We ran SCAN+rVV10 on HfMnCrO6 (P312) (remark: doubtful: it includes the strain energy of another functional's geometry) and found that its E_form is -2.73 eV per atom.
When CoRh3Sb4P4 (P1) is calculated with DFT (r2SCAN), the E_form is -0.54 eV per atom.
When Pb4GeS5 (I4) is calculated with optB88-vdW (remark: doubtful: it includes the strain energy of another functional's geometry), the E_form is -0.66 eV per atom.
When KZnSbBr2Cl4 (C2) is calculated with r2SCAN+rVV10, the E_form is -1.38 eV per atom.
We ran r2SCAN+SOC on Ag8Ga intermetallic (I4/mmm) and found that its E_form is 0.01 eV per atom.
We ran SCAN on Co4P4Se3S (R3) and found that its E_form is -0.50 eV per atom.
When Sc4SnAsTe2 (P2/m) is calculated with DFT (r2SCAN), the E_form is -1.27 eV per atom.
When magnesium sulfide (MgS) (P4_2/mnm) is calculated with r2SCAN+D3(BJ) (remark: doubtful: it includes the strain energy of another functional's geometry), the E_form is -1.69 eV per atom. In the lab, MgS (Fm-3m) shows a formation enthalpy of -346 kJ/mol (298.15 K).
When Hf3Ti3CoSeS (P-6) is calculated with DFT (LDA), the E_form is -0.87 eV per atom.
When Ba2LuBiAu2Te6 (C2/m) is calculated with DFT (LDA) (remark: doubtful: it includes the strain energy of another functional's geometry), the E_form is -0.94 eV per atom.
We ran DFT (LDA) on VPd3 (P63/mmc) and found that its E_form is -0.27 eV per atom.
When LiH3N3C3S3Cl (R3m) is calculated with DFT (PBEsol), the E_form is -0.28 eV per atom.
When Ta5W4 intermetallic (I4/mmm) is calculated with DFT (PBEsol), the E_form is -0.08 eV per atom.
We ran DFT (PBEsol) on silver aluminum tin oxide (AgAlSnO4) (I-4) and found that its E_form is -1.63 eV per atom.
When hafnium ruthenium palladium arsenide (Hf2RuPdAs2) (I-42d) is calculated with hybrid DFT (HSE06), the E_form is -0.97 eV per atom.
We ran PET-OMat-S (machine-learned potential) on Ti6Al2PN (C2/m) and found that its E_form is -0.80 eV per atom.
When ZrPt2Se5Te (Cm) is calculated with rev-vdW-DF2, the E_form is -0.60 eV per atom.
We ran r2SCAN+D3(BJ) on Sc4H11F (Cm) and found that its E_form is -0.90 eV per atom.
We ran AM05 on strontium thallium selenide (Sr2Tl2Se5) (Ima2) (remark: doubtful: it includes the strain energy of another functional's geometry) and found that its E_form is -0.99 eV per atom.
We ran DFT (LDA) on copper tin telluride (CuSn2Te3) (Immm) (remark: doubtful: it includes the strain energy of another functional's geometry) and found that its E_form is -0.07 eV per atom.
We ran DFT (r2SCAN) on SbCr2AlO6 (R3) and found that its E_form is -2.18 eV per atom.
When Ti6W5Co intermetallic (Immm) is calculated with SevenNet-l3i5 (machine-learned potential), the E_form is -0.19 eV per atom.
We ran PET-OMAD-S+D3(BJ) (machine-learned potential) on H3Te2 (P1) and found that its E_form is 0.21 eV per atom.
We ran r2SCAN+rVV10 on Ti6IrGa2 intermetallic (P-62m) and found that its E_form is -0.52 eV per atom.
We ran DFT (r2SCAN) on yttrium oxide (YO2) (I4_1/amd) and found that its E_form is -2.70 eV per atom.
When Ti6InSn intermetallic (Pmm2) is calculated with DFT (r2SCAN), the E_form is -0.26 eV per atom.
When C5As4 (R3c) is calculated with r2SCAN+D3(BJ), the E_form is 1.38 eV per atom.
We ran MACE-MPA-0 (machine-learned potential) on RuCo4Ni intermetallic (P3m1) and found that its E_form is 0.09 eV per atom.
We ran OFR2 on SnPbSi6C4Ge4 (Amm2) (remark: doubtful: it includes the strain energy of another functional's geometry) and found that its E_form is 0.34 eV per atom.
When Pb2Cd2S3Te (P4mm) is calculated with MACE-MPA-0 (machine-learned potential), the E_form is -0.40 eV per atom.
When hafnium bismuth nitride (Hf2BiN) (R3m) is calculated with RPA@r2SCAN, the E_form is -0.81 eV per atom.
We ran DFT (PBEsol) on CaTe2O5 (C2/c) and found that its E_form is -1.70 eV per atom.